## Ba3MoO6 (C2/m)
r2SCAN results
shear modulus: 22.8 GPa
Young's modulus: 63.6 GPa
Poisson ratio: 0.39
density: 5.95 g/cm³
hydrostatic bulk modulus: 97.7 GPa
universal anisotropy index: 8.6

## BaMnV₂O₈ (C2/m)
r2SCAN+U results
shear modulus: 35.6 GPa
Young's modulus: 88.9 GPa
Poisson ratio: 0.25
density: 4.01 g/cm³
hydrostatic bulk modulus: 49.7 GPa
universal anisotropy index: 1.0

## CaP (P6̄2m)
r2SCAN results
shear modulus: 36.5 GPa
Young's modulus: 90.0 GPa
Poisson ratio: 0.23
density: 2.45 g/cm³
hydrostatic bulk modulus: 56.5 GPa
universal anisotropy index: 0.04

## HfV₆Ge₆ (P6/mmm)
r2SCAN results
shear modulus: 115 GPa
Young's modulus: 281 GPa
Poisson ratio: 0.21
density: 7.92 g/cm³
hydrostatic bulk modulus: 164 GPa
universal anisotropy index: 0.01

## V₂Fe (P3̄m1)
r2SCAN results
shear modulus: 79.9 GPa
Young's modulus: 195 GPa
Poisson ratio: 0.22
density: 6.85 g/cm³
hydrostatic bulk modulus: 116 GPa
universal anisotropy index: 0.06

## Fe₃SnGe (R3̄m)
r2SCAN results
shear modulus: 50.8 GPa
Young's modulus: 129 GPa
Poisson ratio: 0.27
density: 7.79 g/cm³
hydrostatic bulk modulus: 92.9 GPa
universal anisotropy index: 1.3

## BaSrAsI (R3m)
r2SCAN+rVV10 results
shear modulus: 17.4 GPa
Young's modulus: 43.5 GPa
Poisson ratio: 0.25
density: 4.63 g/cm³
hydrostatic bulk modulus: 29.1 GPa
universal anisotropy index: 0.56

## Y₄AlSi₄ (C2/m)
r2SCAN results
shear modulus: 64.9 GPa
Young's modulus: 158 GPa
Poisson ratio: 0.21
density: 4.35 g/cm³
hydrostatic bulk modulus: 91.9 GPa
universal anisotropy index: 0.24

## La₄AuPS₂ (P2/m)
r2SCAN+rVV10 results
shear modulus: 31.2 GPa
Young's modulus: 82.5 GPa
Poisson ratio: 0.32
density: 6.53 g/cm³
hydrostatic bulk modulus: 76.7 GPa
universal anisotropy index: 0.93

## La₂Ni₄GeSi₃ (P4̄m2)
r2SCAN results
shear modulus: 60.8 GPa
Young's modulus: 158 GPa
Poisson ratio: 0.30
density: 6.81 g/cm³
hydrostatic bulk modulus: 128 GPa
universal anisotropy index: 0.66

## TiMoGaC (P3̄m1)
r2SCAN results
shear modulus: 121 GPa
Young's modulus: 297 GPa
Poisson ratio: 0.22
density: 7.00 g/cm³
hydrostatic bulk modulus: 178 GPa
universal anisotropy index: 0.12

## La2Ga3Al3 (P-6m2)
r2SCAN results
shear modulus: 45.0 GPa
Young's modulus: 111 GPa
Poisson ratio: 0.23
density: 5.38 g/cm³
hydrostatic bulk modulus: 67.4 GPa
universal anisotropy index: 0.69

## Pd2CuAg (R-3m)
r2SCAN results
shear modulus: 53.1 GPa
Young's modulus: 143 GPa
Poisson ratio: 0.35
density: 10.9 g/cm³
hydrostatic bulk modulus: 155 GPa
universal anisotropy index: 1.1

## TiCoPtCu (Pmmm)
r2SCAN results
shear modulus: 92.2 GPa
Young's modulus: 235 GPa
Poisson ratio: 0.28
density: 11.7 g/cm³
hydrostatic bulk modulus: 173 GPa
universal anisotropy index: 0.83

## CaY₂HfP₄ (P2/m)
r2SCAN results
shear modulus: 63.8 GPa
Young's modulus: 155 GPa
Poisson ratio: 0.22
density: 4.97 g/cm³
hydrostatic bulk modulus: 91.1 GPa
universal anisotropy index: 0.44

## KAsF₆ (R3̄)
r2SCAN results
shear modulus: 11.4 GPa
Young's modulus: 28.9 GPa
Poisson ratio: 0.27
density: 3.43 g/cm³
hydrostatic bulk modulus: 21.0 GPa
universal anisotropy index: 0.79

## Ta₂Rh₆B (Fm3̄m)
r2SCAN results
shear modulus: 117 GPa
Young's modulus: 308 GPa
Poisson ratio: 0.32
density: 13.3 g/cm³
hydrostatic bulk modulus: 279 GPa
universal anisotropy index: 0.04

## Sr2YAg5S6 (C2/m)
r2SCAN results
shear modulus: 20.9 GPa
Young's modulus: 56.3 GPa
Poisson ratio: 0.35
density: 5.34 g/cm³
hydrostatic bulk modulus: 61.5 GPa
universal anisotropy index: 1.7

## cubic In₂O₃
r2SCAN results
shear modulus: 64.4 GPa
Young's modulus: 172 GPa
Poisson ratio: 0.33
density: 7.04 g/cm³
hydrostatic bulk modulus: 169 GPa
universal anisotropy index: 0.00
lab value: density = 7.08 g/cm³ (298 K), bulk modulus = 178.9 GPa (cubic); In2O3 (phase not stated): Young's modulus = 160.03 GPa (film, 298 K, crystallised by plasma bombardment at -800 V bias, on glass, 30 nm indentation depth, nanoindentation)

## Dy₂Al₃Ge₄ (Cmce)
r2SCAN results
shear modulus: 42.7 GPa
Young's modulus: 109 GPa
Poisson ratio: 0.28
density: 6.73 g/cm³
hydrostatic bulk modulus: 81.9 GPa
universal anisotropy index: 0.63

## MgZrZn₁₀ (Pmmm)
r2SCAN results
shear modulus: 54.8 GPa
Young's modulus: 138 GPa
Poisson ratio: 0.26
density: 6.82 g/cm³
hydrostatic bulk modulus: 94.5 GPa
universal anisotropy index: 0.26

## TiRh₆Zn₅ (Cmmm)
r2SCAN results
shear modulus: 83.2 GPa
Young's modulus: 219 GPa
Poisson ratio: 0.32
density: 10.2 g/cm³
hydrostatic bulk modulus: 200 GPa
universal anisotropy index: 0.43

## BCT-ZnO
r2SCAN results
shear modulus: 34.3 GPa
Young's modulus: 95.0 GPa
Poisson ratio: 0.38
density: 5.47 g/cm³
hydrostatic bulk modulus: 133 GPa
universal anisotropy index: 0.43
lab value: ZnO (P63mc): Young's modulus = 122 GPa (single crystal); ZnO (wurtzite, P63mc): Poisson's ratio = 0.357 (single crystal, 293 K, Hill average from single-crystal constants, ultrasonic pulse), density = 5.67 g/cm³ (300 K), bulk modulus = 139 GPa (low-temperature limit); ZnO (zincite, P63mc): shear modulus = 46.8 GPa (298 K, isotropic average)

## La₂Cu₅Al₅ (Pmmm)
r2SCAN results
shear modulus: 61.1 GPa
Young's modulus: 152 GPa
Poisson ratio: 0.25
density: 5.86 g/cm³
hydrostatic bulk modulus: 100 GPa
universal anisotropy index: 0.22

## CrFe₈ (I4/mmm)
r2SCAN results
shear modulus: 84.0 GPa
Young's modulus: 215 GPa
Poisson ratio: 0.28
density: 7.83 g/cm³
hydrostatic bulk modulus: 163 GPa
universal anisotropy index: 0.56

## CaPd₂Zn₉ (I4₁/amd)
r2SCAN results
shear modulus: 21.0 GPa
Young's modulus: 58.8 GPa
Poisson ratio: 0.40
density: 7.37 g/cm³
hydrostatic bulk modulus: 95.2 GPa
universal anisotropy index: 2.3

## Sc₆P₃TeS₂ (C2/m)
r2SCAN results
shear modulus: 64.2 GPa
Young's modulus: 157 GPa
Poisson ratio: 0.22
density: 3.92 g/cm³
hydrostatic bulk modulus: 93.1 GPa
universal anisotropy index: 0.37

## NiTiO3 (R3c)
r2SCAN+U results
shear modulus: 85.1 GPa
Young's modulus: 223 GPa
Poisson ratio: 0.31
density: 5.08 g/cm³
hydrostatic bulk modulus: 198 GPa
universal anisotropy index: 0.10
lab value: NiTiO3 (R-3): density = 5.08 g/cm³

## Ba3MoN3 (P63/m)
r2SCAN+rVV10 results
shear modulus: 24.4 GPa
Young's modulus: 62.1 GPa
Poisson ratio: 0.27
density: 5.43 g/cm³
hydrostatic bulk modulus: 43.9 GPa
universal anisotropy index: 0.19

## Cu₂HfSe₃ (C2/m)
r2SCAN results
shear modulus: 26.2 GPa
Young's modulus: 67.6 GPa
Poisson ratio: 0.29
density: 7.18 g/cm³
hydrostatic bulk modulus: 50.6 GPa
universal anisotropy index: 0.59

## Hf₂CuAg (P4mm)
r2SCAN results
shear modulus: 55.5 GPa
Young's modulus: 146 GPa
Poisson ratio: 0.31
density: 12.2 g/cm³
hydrostatic bulk modulus: 131 GPa
universal anisotropy index: 0.67

## RhZnGa4 (I4/mcm)
r2SCAN results
shear modulus: 22.7 GPa
Young's modulus: 63.4 GPa
Poisson ratio: 0.39
density: 7.63 g/cm³
hydrostatic bulk modulus: 98.7 GPa
universal anisotropy index: 3.1